Simulation summary

crystal & functional & result \\
\hline
CoSb$_{3}$(110) (Im$\bar{3}$) covered by CoPt(100) (P4/mmm) & r2SCAN+rVV10 & shortest interfacial contact distance 2.52 angstrom \\
CdTe(100) (F$\bar{4}$3m) covered by Fe(100) (Im$\bar{3}$m) & r2SCAN+rVV10 & shortest interfacial contact distance 2.67 angstrom; interfacial dipole energy -1.78 eV \\
R-3c AlF3(01-12) on P41212 SiO2(001) & r2SCAN+rVV10 & shortest interfacial contact distance 1.67 angstrom; interfacial dipole energy 1.02 eV \\
AlGaAs$_{2}$(112) (P$\bar{4}$m2) [zincblende (110)] covered by NbC(100) (Fm$\bar{3}$m) & r2SCAN+rVV10 & shortest interfacial contact distance 2.18 angstrom; interfacial dipole energy -1.07 eV \\
Si$_{2}$CN$_{4}$(100) (Aea2) covered by Mg(0001) (P6$_{3}$/mmc) & r2SCAN+rVV10 & shortest interfacial contact distance 2.00 angstrom; interfacial dipole energy -1.04 eV \\
SiSe$_{2}$(100) (Ibam) covered by Sb$_{2}$Te(0001) (P$\bar{3}$m1) & r2SCAN+rVV10 & shortest interfacial contact distance 3.64 angstrom; interfacial dipole energy 0.183 eV \\
InSb(110) (F$\bar{4}$3m) covered by ScSi(010) (Cmcm) & r2SCAN+rVV10 & shortest interfacial contact distance 2.62 angstrom; interfacial dipole energy -1.79 eV \\
CaAgAs(10$\bar{1}$0) (P$\bar{6}$2m) covered by PdTe(0001) (P6$_{3}$/mmc) & r2SCAN+rVV10 & shortest interfacial contact distance 2.54 angstrom; interfacial dipole energy 1.03 eV \\